Simulation summary

*CCHO → *CCO + *H over Ru(10$\bar{1}$1) | optB88-vdW//rev-vdW-DF2 (remark: not checked against measurements) | reaction energy for separately adsorbed reactants and products: -0.33 eV
hydroxylated α-Al2O3(0001), with 15.3 bridging OH per nm², C atom (in C3H9HfO3; bonded to 3 H and O; one of 3 alike) of the adsorbed product of the step O-H* + Hf(OMe)4 → O-Hf(OMe)3* + MeOH, coverage 0.73 per nm² | r²SCAN ΔSCF on r²SCAN+rVV10 geometries (remark: not checked against measurements; the product may have lower forms) | C 1s XPS chemical shift from C bound to 3 H and one O in gas-phase hafnium(IV) methoxide: -1.59 eV | initial-state part of the C 1s shift (relative to C bonded to 3 H and O in gaseous Hf(OMe)4): -0.78 eV | final-state (screening) part of the C 1s shift (relative to C bonded to 3 H and O in gaseous Hf(OMe)4): -0.81 eV
bare (100) face of TiN, reaction Ru(chd)(CO)3 → C9H7O3Ru* + H* (by C-H scission, on the surface's metal atoms; Ru(chd)(CO)3 = tricarbonyl(1,3-cyclohexadiene)ruthenium), 10 Pa gas pressure, 1.16 nm² cell | transition-state theory on optB88-vdW//r²SCAN+rVV10 (remark: r2SCAN+rVV10 missed its lab check on sticking probabilities; a higher saddle may lie on the way; assumes that the H is carried off) | lg(r$_{net}$ / s⁻¹) per site, competing pathways excluded, T = 150 °C: 1.3 | lg(r$_{net}$ / s⁻¹) per site, competing pathways excluded, T = 250 °C: 0.7 | lg(r$_{net}$ / s⁻¹) per site, competing pathways excluded, T = 350 °C: 0.3 | lg(r$_{net}$ / s⁻¹) per site, competing pathways excluded, T = 450 °C: 0.1
am-Ga$_{2}$O$_{3}$, O atom (bonded to 3 Ga at 1.88 to 1.96 Å), pristine, quenched model 4 | r²SCAN with semicore states (remark: such values missed their lab check; a learned potential made the glass) | ¹⁷O C_Q: 5.79 MHz
AlSb (space group F-43m), interstitial Si | r²SCAN+rVV10 | nearest-neighbour Si–Al distance, charge state -2: 2.33 Å
a-SiO$_{2}$ (4.1 OH/nm²), tetrakis(tert-butoxo)hafnium adsorbed on a full inhibitor layer of bis(dimethylamino)dimethylsilane (bound by SiMe2(NMe2)2 + H* → SiC4H12N* + C2H7N; 2.1 per nm²), slab cell with a surface area of 1.45 nm² | transition-state theory on ωB97M-V//r²SCAN+rVV10 (remark: not checked against measurements; crowded by its periodic images; one patch of a glass that a learned potential made; the slab has a lower form; with estimated vibrations) | molecular desorption activation energy from the local Arrhenius slope at 250 °C: 0.96 eV | log10 of the molecular desorption rate constant in s⁻¹ at 150 °C: 9.3 | log10 of the molecular desorption rate constant in s⁻¹ at 250 °C: 11.6 | log10 of the molecular desorption rate constant in s⁻¹ at 350 °C: 13.0
amorphous InGaZnO4 of low density (4.75 g/cm³), O atom (bonded to 2 Ga and 1 Zn; 2.84 Å from the defect) at interstitial H (charge -1; as H on metal; nearest metals Ga at 1.6 Å, Ga at 3.3 Å, Zn at 3.5 Å, Zn at 3.5 Å and Ga at 3.6 Å) | HSE06 on r²SCAN geometries (remark: such values missed their lab check; a learned potential made the glass; usually not the lowest form at this charge; includes a lasting rearrangement of the glass) | ¹⁷O C_Q: 5.64 MHz
the asymmetric 43.2° grain boundary (5 -8 4)/(-10 -2 1) (Σ35) in fluorite PtAl2 | LAK + Landauer transport (remark: the same calculation in r2SCAN missed its lab check on pure metals' clean boundaries; may depend on the cell's size) | Sharvin-corrected specific resistance: 0.887 fΩ m² | mean electron reflection probability for incidence from the (5 $\bar{8}$ 4) grain: 44.6 % | mean electron reflection probability for incidence from the ($\bar{1}$0 $\bar{2}$ 1) grain: 45.4 % | G/A (Landauer): 0.5072 ×10¹⁵ S/m²